According to ωB97M-V//ωB97X-D3(BJ), gaseous GaMeBr (name: bromo(methyl)gallium) has a gallium 4s content of the orbital containing the added electron in the relaxed negative ion of 32 %, a gallium 4p content of the orbital containing the added electron in the relaxed negative ion of 25 %, a carbon 2p content of the orbital containing the added electron in the relaxed negative ion of 20 %, a bromine 4p content of the orbital containing the added electron in the relaxed negative ion of 10 %, a share of the attached electron's orbital in the relaxed anion not accounted for by the isolated atoms' occupied shells of 6 % and a root-mean-square radius of the excess electron's orbital at the optimized anion geometry of 2.1 Å.